When the reaction Ru(C2H5)Cp(CO)2* → Ru(C2H4)Cp(CO)2* + H* on Ru(10-11) is calculated with optB88-vdW//rev-vdW-DF2 (remark: the same calculation in rev-vdW-DF2 missed its lab check; the barrier may be far too high, as the path may not begin at the reactant's lowest pose), the forward barrier E_a,fwd, referenced to the adsorbed reactant is 0.74 eV.
We ran optB88-vdW//rev-vdW-DF2 on Ti(CH3)Cl3* → TiCl3* + CH3* on C-precovered, Al-terminated Al3Ti(110) (10.7 C/nm²) (surface cell area 1.4 nm²) (remark: the same calculation in rev-vdW-DF2 missed its lab check on clean surfaces' barriers; the surface itself rearranges; the layer rearranges into a lower form than its reference; an adsorbed state may be short-lived; it may split as it lands; the layer has a lower arrangement that the search missed; counts from the reactant's rearranged layer; the top may be too high, as its layer is in a higher form than the reactant's; may include a further rebuilding of the surface) and found that its forward barrier E_a,fwd, referenced to the adsorbed reactant is 0.57 eV.
We ran RPBE//rev-vdW-DF2 on the reaction Ni(CH2CHCH2)(Cp)* → Ni(CH2CHCH2)* + (Cp)* on Al/Ni-terminated NiAl(110) precovered with 10.7 H per nm² (0.94 nm² cell) (remark: a lower path may have been missed; DFT didn't follow the whole path; the reactant is unbound in this method, so this means little) and found that its forward barrier E_a,fwd, referenced to the adsorbed reactant is 1.13 eV.
When the reaction Co(EtCp)2* → Co(cyclo[C(CHCH3)CHCHCHCH])(EtCp)* + H* on Si-terminated CoSi2(111) precovered with 16.1 Si per nm² (surface cell area 1.49 nm²) is calculated with rev-vdW-DF2 (remark: this method missed its lab check on clean surfaces' barriers), the forward barrier E_a,fwd, referenced to the adsorbed reactant is 1.27 eV and the E_a,app (from the gas-phase reactant) is -0.47 eV.
When the reaction Zr(N(CH3)2)4* → Zr(N(CH3)2)3* + N(CH3)2* on Al-terminated D023-ZrAl3(110) is calculated with r²SCAN+rVV10//rev-vdW-DF2 (remark: the same calculation in rev-vdW-DF2 missed its lab check), the forward barrier E_a,fwd, referenced to the adsorbed reactant is 0.13 eV and the E_a,app (from the gas-phase reactant) is -2.68 eV.
We ran optB88-vdW//rev-vdW-DF2 on the step Si(CH3)2(CHCH2)* → Si(CH3)(CHCH2)* + CH3* on the (001) surface of η2-CuAl (b < c < a) with Al/Cu termination (remark: the same calculation in rev-vdW-DF2 missed its lab check; the saddle has no imaginary mode on a rigid slab; the surface itself rearranges) and found that its forward barrier E_a,fwd, referenced to the adsorbed reactant is 1.14 eV.
When the reaction AlClI2* → AlClI* + I* on Al-terminated Ni2Al3(10-11) is calculated with RPBE//rev-vdW-DF2, the forward barrier E_a,fwd, referenced to the adsorbed reactant is 0.25 eV and the E_a,app (from the gas-phase reactant) is -1.71 eV.
We ran r²SCAN+rVV10//rev-vdW-DF2 on the elementary step CH3NH* → CH3* + NH* over Mo/Si-terminated MoSi2(110) (tetragonal phase) (remark: the same calculation in rev-vdW-DF2 missed its lab check) and found that its forward barrier E_a,fwd, referenced to the adsorbed reactant is 1.60 eV.
We ran rev-vdW-DF2 on the surface reaction AlH3Cl* → AlH3* + Cl* over θ-CuAl2(101) (Al/Cu termination) (remark: this method missed its lab check) and found that its forward barrier E_a,fwd, referenced to the adsorbed reactant is 0.14 eV.
We ran rev-vdW-DF2 on the reaction Pt(CH3)3(Cp)* → Pt(CH2)(CH3)2(Cp)* + H* on Si-terminated PtSi(011) (axes b < a < c) precovered with 2.5 H per nm² (surface cell area 1.58 nm²) (remark: this method missed its lab check on clean surfaces' barriers) and found that its forward barrier E_a,fwd, referenced to the adsorbed reactant is 0.96 eV and its transition-state energy relative to that on the clean surface, both referenced to the gas phase is -0.15 eV.
When the reaction Mo(CH2CHCH2)Cp(CO)2* → Mo(CH2CHCH)Cp(CO)2* + H* on Mo(110) precovered with 9.1 NH per nm² (surface cell area 1.75 nm²) is calculated with r²SCAN+rVV10//rev-vdW-DF2 (remark: the same calculation in rev-vdW-DF2 missed its lab check on clean surfaces' barriers; the layer has a lower arrangement that the search missed; the layer rearranges into a higher form than its reference, and a lower one may exist), the forward barrier E_a,fwd, referenced to the adsorbed reactant is 1.04 eV and the E_a,app (from the gas-phase reactant) is -2.55 eV.
When SiBrI* dissociation to SiI* and Br* on C54-phase TiSi2(131) with mixed Si/Ti termination (indexed with a < b < c) is calculated with RPBE//rev-vdW-DF2 (remark: a bond is so stretched that an adsorbate may be little more than its pieces; further bonds break past the saddle), the forward barrier E_a,fwd, referenced to the adsorbed reactant is 0.01 eV.
When the reaction SiH2I2* → SiH2I* + I* on Co/Si-terminated CoSi(100) precovered with 1.9 (Cp) per nm² (1.56 nm² cell) is calculated with rev-vdW-DF2 (remark: this method missed its lab check on clean surfaces' barriers; it may split as it lands; the barrier may be too high, as the path starts above the reactants' lowest state), the forward barrier E_a,fwd, referenced to the adsorbed reactant is 0.65 eV.
We ran r²SCAN+rVV10//rev-vdW-DF2 on the reaction Sc(CH3)Cp2* → ScCp2* + CH3* on Al/Sc-terminated Al3Sc(111) (remark: the same calculation in rev-vdW-DF2 missed its lab check; an adsorbate's ring lies on the surface, and has nearly left its metal) and found that its forward barrier E_a,fwd, referenced to the adsorbed reactant is 0.27 eV.
We ran RPBE//rev-vdW-DF2 on the conversion of adsorbed Rh(acac)3 into adsorbed Rh(CH3C(O)CHC(CH2)O)(acac)2 plus adsorbed H on Rh(211) covered beforehand with 0.6 CH3 per nm² (1.78 nm² cell, acac: acetylacetonate) and found that its forward barrier E_a,fwd, referenced to the adsorbed reactant is 1.30 eV and its transition-state energy relative to that on the clean surface, both referenced to the gas phase is 0.04 eV.
When Cl elimination from adsorbed cyclo[CH(SiCl)CHCHCHCH] to adsorbed cyclo[CH(Si)CHCHCHCH] plus adsorbed Cl on the Si-terminated Mo5Si3(110) surface is calculated with optB88-vdW//rev-vdW-DF2 (remark: the same calculation in rev-vdW-DF2 missed its lab check), the forward barrier E_a,fwd, referenced to the adsorbed reactant is 0.83 eV.
When SiI2CH3* → CH3* + SiI2* on HfSi(210) (Si-term., b < c < a) is calculated with rev-vdW-DF2 (remark: this method missed its lab check; only an estimate, as no saddle converged), the forward barrier E_a,fwd, referenced to the adsorbed reactant is 1.94 eV.
When the reaction HfCp2Cl2* → HfCpCl2* + (Cp)* on Hf/N-terminated HfN(100) is calculated with rev-vdW-DF2 (remark: this method missed its lab check; DFT didn't follow the whole path), the forward barrier E_a,fwd, referenced to the adsorbed reactant is 0.00 eV and the E_a,app (from the gas-phase reactant) is -1.76 eV.
When the splitting of adsorbed Al(N(CH3)2)Cl2 into surface-bound Al(N(CH3)2)Cl and one chlorine adatom on the Al/Ru-terminated (110) face of RuAl is calculated with r²SCAN+rVV10//rev-vdW-DF2 (remark: the same calculation in rev-vdW-DF2 missed its lab check; the slab's lower magnetic state isn't used), the forward barrier E_a,fwd, referenced to the adsorbed reactant is 0.24 eV and the E_a,app (from the gas-phase reactant) is -2.76 eV.
When the reaction CH3NC* → CH3N* + C* on Sc/Si-terminated ScSi(010) (axes c < a < b) is calculated with rev-vdW-DF2 (remark: this method missed its lab check), the forward barrier E_a,fwd, referenced to the adsorbed reactant is 1.23 eV.
We ran r²SCAN+rVV10//rev-vdW-DF2 on IrCl(CO)3* → Ir(CO)3* + Cl* on Ir(111) precovered with 5.8 CO/nm² (surface cell area 1.03 nm²) (remark: the same calculation in rev-vdW-DF2 missed its lab check on clean surfaces' barriers; the layer rearranges into a higher form than its reference, and a lower one may exist) and found that its forward barrier E_a,fwd, referenced to the adsorbed reactant is 0.25 eV, its E_a,app (from the gas-phase reactant) is -2.84 eV and its transition-state energy relative to that on the clean surface, both referenced to the gas phase is 0.92 eV.
When the reaction Ti(CH3CH(CH3)O)* → Ti(CH3C(CH3)O)* + H* on Si/Ti-terminated Ti5Si3(0001) is calculated with rev-vdW-DF2 (remark: this method missed its lab check; the program warned about an electronic state), the forward barrier E_a,fwd, referenced to the adsorbed reactant is 0.34 eV.
We ran r²SCAN+rVV10//rev-vdW-DF2 on Si3H8(ad) → SiH3SiHSiH3(ad) + H(ad) on RuSi(110) (CsCl prototype, Ru/Si-terminated) with CO precoverage 6.2 nm⁻² (surface cell area 0.97 nm²) (remark: the same calculation in rev-vdW-DF2 missed its lab check on clean surfaces' barriers; it may split as it lands; the barrier may be too high, as the path starts above the reactants' lowest state) and found that its forward barrier E_a,fwd, referenced to the adsorbed reactant is 0.88 eV.
We ran RPBE//rev-vdW-DF2 on SiI3OCH3* scission to SiI2OCH3* + I* on Si-terminated ZrSi2 (021) (axis convention c < a < b) (remark: the reactant is unbound in this method, so this means little) and found that its forward barrier E_a,fwd, referenced to the adsorbed reactant is 0.24 eV.